Calculated properties

We ran r²SCAN+rVV10//rev-vdW-DF2 on H loss from Si3H8* to give SiH3SiHSiH3* and H* on the Si-terminated (112) facet of tetragonal-phase WSi2 already carrying 8.0 Cl adatoms per nm² (1.24 nm² surface supercell) (remark: the same calculation in rev-vdW-DF2 missed its lab check on clean surfaces' barriers; the layer has a lower arrangement that the search missed; the surface itself rearranges; counts from the reactant's rearranged layer; the top may be too high, as its layer is in a higher form than the reactant's; may include a further rebuilding of the surface) and found that its energy of the activated complex relative to the reactant in the gas phase is 1.20 eV and its transition-state energy relative to that on the clean surface, both referenced to the gas phase is 1.40 eV.
We ran r²SCAN+rVV10//rev-vdW-DF2 on the reaction HCHO* → HCO* + H* on Ru(0001) precovered with 5.9 Cl per nm² (1.02 nm² cell) (remark: the same calculation in rev-vdW-DF2 missed its lab check on clean surfaces' barriers; any barrier to entering the layer is left out) and found that its energy of the activated complex relative to the reactant in the gas phase is -0.88 eV.
When IrH(PF3)4(a) → Ir(PF3)4(a) + H(a) on the Ir(111) surface with a preadsorbed oxygen density of 5.0 atoms/nm² (1.61 nm² surface supercell) is calculated with optB88-vdW//rev-vdW-DF2 (remark: the same calculation in rev-vdW-DF2 missed its lab check on clean surfaces' barriers; any barrier to entering the layer is left out; the saddle is mainly another motion than the bond's breaking), the energy of the activated complex relative to the reactant in the gas phase is -0.41 eV.
When H loss from SiH3CH3* to give SiH2CH3* and H* on the Si-terminated (112) facet of tetragonal-phase MoSi2 already carrying 12.1 O adatoms per nm² (1.24 nm² surface supercell) is calculated with r²SCAN+rVV10//rev-vdW-DF2 (remark: the same calculation in rev-vdW-DF2 missed its lab check on clean surfaces' barriers; the layer has a lower arrangement that the search missed; the surface itself rearranges; may include a further rebuilding of the surface), the energy of the activated complex relative to the reactant in the gas phase is 0.90 eV.
We ran rev-vdW-DF2 on the reaction HCl* → Cl* + H* on Ni-terminated δ-Ni2Si(100) (axes b < a < c) precovered with 3.8 SiCl per nm² (1.05 nm² cell) (remark: this method missed its lab check on clean surfaces' barriers; any barrier to entering the layer is left out) and found that its energy of the activated complex relative to the reactant in the gas phase is -0.62 eV.
We ran optB88-vdW//rev-vdW-DF2 on the surface reaction Si3H8_ad → SiH3SiHSiH3_ad + H_ad on Si-terminated Mo3Si(110) in the presence of 5.9 coadsorbed I per nm² (1.35 nm² surface supercell) (remark: the same calculation in rev-vdW-DF2 missed its lab check on clean surfaces' barriers; the layer rearranges into a higher form than its reference, and a lower one may exist) and found that its energy of the activated complex relative to the reactant in the gas phase is 0.79 eV.
We ran RPBE//rev-vdW-DF2 on the reaction Al(CH3CH(CH2)CH3)3* → Al(CH3CH(CH2)CH3)2* + CH3CH(CH2)CH3* on Al-terminated RuAl(100) precovered with 1.9 CH3CH(CH2)CH3 per nm² (1.61 nm² surface supercell) (remark: any barrier to entering the layer is left out) and found that its energy of the activated complex relative to the reactant in the gas phase is 1.73 eV.
We ran RPBE//rev-vdW-DF2 on the reaction Pt(CH2CHCH2)2* → Pt(CH2CHCH2)(CH2CHCH)* + H* on Si-terminated PtSi(011) (axes b < a < c) precovered with 5.7 Cl per nm² (1.58 nm² surface supercell) (remark: the layer rearranges into a higher form than its reference, and a lower one may exist; the barrier may be too low, as DFT didn't follow the whole path) and found that its energy of the activated complex relative to the reactant in the gas phase is 3.12 eV and its transition-state energy relative to that on the clean surface, both referenced to the gas phase is 4.58 eV.
We ran optB88-vdW//rev-vdW-DF2 on the reaction SiH3CH3* → SiH2CH3* + H* on Si-terminated MnP-type RhSi(011) (axes b < a < c) precovered with 8.8 CH3 per nm² (1.58 nm² surface supercell) (remark: the same calculation in rev-vdW-DF2 missed its lab check on clean surfaces' barriers; the layer has a lower arrangement that the search missed; the barrier may be too high, as the path starts above the reactants' lowest state; counts from the reactant's rearranged layer; the top may be too high, as its layer is in a higher form than the reactant's; the search may have missed a lower arrangement of the layer) and found that its energy of the activated complex relative to the reactant in the gas phase is 1.01 eV.
When the reaction RuO4* → RuO3* + O* on Ru/Si-terminated CsCl-type RuSi(110) precovered with 12.3 O per nm² (0.97 nm² cell) is calculated with RPBE//rev-vdW-DF2 (remark: the layer has a lower arrangement that the search missed; the barrier may be too high, as the path starts above the reactants' lowest state; the surface itself rearranges; the layer rearranges into a higher form than its reference, and a lower one may exist; the search may have missed a lower arrangement of the layer; may include a further rebuilding of the surface; any barrier to entering the layer is left out; an earlier saddle may be higher), the energy of the activated complex relative to the reactant in the gas phase is -1.41 eV.
When the elementary step HCOOH* → HCO* + OH* over Mo(110) in the presence of 1.7 preadsorbed (CH3)3CN species per nm² (1.75 nm² surface supercell) is calculated with optB88-vdW//rev-vdW-DF2 (remark: the same calculation in rev-vdW-DF2 missed its lab check on clean surfaces' barriers; any barrier to entering the layer is left out), the energy of the activated complex relative to the reactant in the gas phase is -1.52 eV.
When RhH(CO)4* → RhH(CO)3* + CO* on Rh(111) precovered with 9.9 H atoms/nm² (1.01 nm² surface supercell) is calculated with optB88-vdW//rev-vdW-DF2 (remark: the same calculation in rev-vdW-DF2 missed its lab check on clean surfaces' barriers), the energy of the activated complex relative to the reactant in the gas phase is -3.37 eV.
When the reaction Co(tmeda)Cl2* → Co(CH3N(CH2)CH2CH2N(CH3)CH3)Cl2* + H* on Si-terminated CoSi2(111) precovered with 8.1 H per nm² (1.49 nm² cell, tmeda: tetramethylethylenediamine) is calculated with r²SCAN+rVV10//rev-vdW-DF2 (remark: the same calculation in rev-vdW-DF2 missed its lab check on clean surfaces' barriers; the layer has a lower arrangement that the search missed; the barrier may be far too high, as the path may not begin at the reactant's lowest pose), the energy of the activated complex relative to the reactant in the gas phase is 0.90 eV.
We ran rev-vdW-DF2 on the reaction Cu(dmap)2* → Cu(CH3N(CH3)CH2CH(CH2)O)(dmap)* + H* on Al-terminated θ-CuAl2(001) precovered with 16.4 H per nm² (1.83 nm² cell, dmap: 1-dimethylamino-2-propoxide) (remark: this method missed its lab check on clean surfaces' barriers; the barrier may be far too high, as the path may not begin at the reactant's lowest pose; the surface itself rearranges; the layer rearranges into a higher form than its reference, and a lower one may exist; may include a further rebuilding of the surface) and found that its energy of the activated complex relative to the reactant in the gas phase is -0.18 eV and its transition-state energy relative to that on the clean surface, both referenced to the gas phase is 2.81 eV.
We ran optB88-vdW//rev-vdW-DF2 on the reaction IrCl3* → IrCl2* + Cl* on Si-terminated IrSi(011) (axes b < a < c) precovered with 8.3 I per nm² (1.57 nm² surface supercell) (remark: the same calculation in rev-vdW-DF2 missed its lab check on clean surfaces' barriers; the layer rearranges into a higher form than its reference, and a lower one may exist; any barrier to entering the layer is left out; only an estimate, as no saddle converged) and found that its energy of the activated complex relative to the reactant in the gas phase is -2.09 eV.
We ran rev-vdW-DF2 on SiH3N(CH3)2* → SiH2N(CH3)2* + H* on Ni/Si-terminated NiSi(111) with 8.6 preadsorbed CO per nm² (1.16 nm² surface supercell) (remark: this method missed its lab check on clean surfaces' barriers; the barrier may be too high, as the path starts above the reactants' lowest state; the surface itself rearranges; the layer rearranges into a higher form than its reference, and a lower one may exist) and found that its energy of the activated complex relative to the reactant in the gas phase is 0.43 eV.
We ran RPBE//rev-vdW-DF2 on the surface reaction AlH(CH3)2_ad → Al(CH3)2_ad + H_ad on Al-terminated Al3Ta(110) in the presence of 5.7 coadsorbed I per nm² (1.4 nm² surface supercell) (remark: any barrier to entering the layer is left out) and found that its energy of the activated complex relative to the reactant in the gas phase is 0.06 eV.
When the surface reaction SiH2I2_ad → SiHI2_ad + H_ad on Si-terminated TaSi2(10-12) in the presence of 15.7 coadsorbed F per nm² (1.53 nm² surface supercell) is calculated with r²SCAN+rVV10//rev-vdW-DF2 (remark: the same calculation in rev-vdW-DF2 missed its lab check on clean surfaces' barriers; the layer has a lower arrangement that the search missed; the surface itself rearranges; the layer rearranges into a lower form than its reference; the search may have missed a lower arrangement of the layer; may include a further rebuilding of the surface), the energy of the activated complex relative to the reactant in the gas phase is 0.64 eV.
We ran RPBE//rev-vdW-DF2 on the reaction Al(iPr-amd)(C2H5)2* → Al(iPr-amd)(C2H5)* + C2H5* on Al-terminated Ni2Al3(10-11) (iPr-amd: N,N'-diisopropylacetamidinate) and found that its energy of the activated complex relative to the reactant in the gas phase is 1.80 eV.
When the reaction HCl* → Cl* + H* on Al-terminated γ-TiAl(110) precovered with 11.0 Cl per nm² (1.37 nm² cell) is calculated with RPBE//rev-vdW-DF2 (remark: the layer has a lower arrangement that the search missed; the surface itself rearranges; counts from the reactant's rearranged layer; the top may be too high, as its layer is in a higher form than the reactant's; may include a further rebuilding of the surface; the layer is metastable), the energy of the activated complex relative to the reactant in the gas phase is 3.20 eV and the transition-state energy relative to that on the clean surface, both referenced to the gas phase is 3.05 eV.
When Nb(CH3)3Cl2(ads) → Nb(CH3)2Cl2(ads) + CH3(ads) on the Si-terminated (10-12) surface of NbSi2 at a CH3 precoverage of 6.5 nm⁻² (1.53 nm² surface supercell) is calculated with RPBE//rev-vdW-DF2 (remark: the barrier may be far too high, as the path may not begin at the reactant's lowest pose; the saddle has no imaginary mode on a rigid slab; the surface itself rearranges; the layer rearranges into a higher form than its reference, and a lower one may exist; may include a further rebuilding of the surface), the energy of the activated complex relative to the reactant in the gas phase is 4.06 eV.
When iodine transfer from adsorbed SiI3OCH3 to the Si-terminated HfSi(210) surface (b < c < a setting) to form adsorbed SiI2OCH3 is calculated with optB88-vdW//rev-vdW-DF2 (remark: the same calculation in rev-vdW-DF2 missed its lab check; it probably has a faster way to split), the energy of the activated complex relative to the reactant in the gas phase is -2.75 eV.
We ran optB88-vdW//rev-vdW-DF2 on SiHCl3* → SiHCl2* + Cl* on NiSi2(111), Si-terminated, 5.2 CH2CHCH2 nm⁻² precoverage (1.15 nm² surface supercell) (remark: the same calculation in rev-vdW-DF2 missed its lab check on clean surfaces' barriers; the layer has a lower arrangement that the search missed; the surface itself rearranges; the search may have missed a lower arrangement of the layer; the barrier may be too low, as DFT didn't follow the whole path) and found that its energy of the activated complex relative to the reactant in the gas phase is 1.51 eV.
We ran RPBE//rev-vdW-DF2 on the elementary step AlH(CH3)2* ⟶ AlH(CH3)* + CH3* on Al3Ti(110) (Al termination) precovered with 3.6 N(CH3)2/nm² (1.4 nm² surface supercell) (remark: the saddle has no imaginary mode on a rigid slab; the layer rearranges into a higher form than its reference, and a lower one may exist; any barrier to entering the layer is left out) and found that its energy of the activated complex relative to the reactant in the gas phase is 0.09 eV.